{"compound": "methylated amorphous SiO2 as a model for SiOCH, with 2.8 Si–CH3 nm⁻² and 1.4 OH nm⁻²", "system": "reaction [C4H10O3Si]H* + Ru(EtCp)2 → [C4H10O3Si]Ru(EtCp)* + EtCpH (Ru(EtCp)2 = bis(ethylcyclopentadienyl)ruthenium) at a full inhibitor layer of butyltrihydroxysilane (bound by Si(nBu)(OH)3 → SiC4H11O3* + H*; 2.8 per nm²), surface cell area 1.45 nm²", "method": "HSE06-D3(BJ)//r²SCAN+rVV10", "remark": "not checked against measurements; one patch of a glass that a learned potential made; the slab may have a lower form", "energy of the transition state with respect to the separated reactants [eV]": 1.87, "barrier height measured from the adsorbed state [eV]": 2.69, "reaction energy to the adsorbed products, relative to the separated reactants [eV]": 0.90, "ΔE_rxn (separated reactants → separated products) [eV]": 2.30}
{"compound": "OH-terminated amorphous HfO2 (6.7 OH nm⁻²)", "system": "reaction O-H* + HfI4 → O-HfI3* + HI at a full inhibitor layer of bis(dimethylamino)dimethylsilane (bound by SiMe2(NMe2)2 + H* → SiC4H12N* + C2H7N; 1.7 per nm²), less one molecule per cell,, surface cell area 1.19 nm²", "method": "ωB97M-V//r²SCAN+rVV10", "remark": "not checked against measurements; from a constrained structure, not a true saddle; one patch of a glass that a learned potential made; the top may be a constrained point on the way into the layer", "energy of the transition state with respect to the separated reactants [eV]": -1.40, "transition-state energy difference between the inhibited and uninhibited surfaces (inhibited − uninhibited, each at its best site) [eV]": 0.85}
{"compound": "bare tungsten(110)", "system": "reaction [C4H3N]H* + MoCl5 → [C4H3N]MoCl4* + HCl at a full inhibitor layer of pyrrole (bound by pyrrole → C4H4N* + ½ H2; 4.7 per nm²), surface cell area 1.48 nm²", "method": "optB88-vdW//r²SCAN+rVV10", "remark": "not checked against measurements; from a constrained structure, not a true saddle", "energy of the transition state with respect to the separated reactants [eV]": -0.64}
{"compound": "amorphous Si3N4 with surface densities of 4.3 NH2 and 4.3 NH per nm²", "system": "reaction [C11H19O2]* + RuO4 → [C11H19O2]O2RuO2* at a full inhibitor layer of 2,2,6,6-tetramethyl-3,5-heptanedione (enol) (bound by Hthd + NH2* → C11H19O2* + NH3; 1.7 per nm²), less one molecule per cell,, surface cell area 1.16 nm²", "method": "r²SCAN+rVV10", "remark": "not checked against measurements; its edge-sharing tetrahedra may be unusually reactive; one patch of a glass that a learned potential made; the reference layer relaxed to a lower form; the slab has a lower form", "energy of the transition state with respect to the separated reactants [eV]": -0.28, "barrier height measured from the adsorbed state [eV]": 0.51, "reaction energy to the adsorbed products, relative to the separated reactants [eV]": -1.49}
{"compound": "OH-terminated amorphous Al2O3 (7.2 OH nm⁻²)", "system": "reaction HfCp2Me2 → Hf(C5H5)2Me* + Me* (HfCp2Me2 = bis(cyclopentadienyl)dimethylhafnium), surface cell area 1.11 nm²", "method": "HSE06-D3(BJ)//r²SCAN+rVV10", "remark": "r2SCAN+rVV10 missed its lab check on barriers; one patch of a glass that a learned potential made; other bonds change too; the slab has a lower form", "energy of the transition state with respect to the separated reactants [eV]": 0.08}
{"compound": "bare ruthenium(0001)", "system": "reaction [C2H5O]* + Ru(tmm)(CO)3 → [C2H5O]Ru(tmm)(CO)2* + CO (Ru(tmm)(CO)3 = tricarbonyl(trimethylenemethane)ruthenium) at a full inhibitor layer of ethanol (bound by EtOH → C2H5O* + ½ H2; 5.7 per nm²), surface cell area 1.57 nm²", "method": "r²SCAN+rVV10", "remark": "not checked against measurements; from a constrained structure, not a true saddle", "energy of the transition state with respect to the separated reactants [eV]": 3.33, "barrier height measured from the adsorbed state [eV]": 3.80}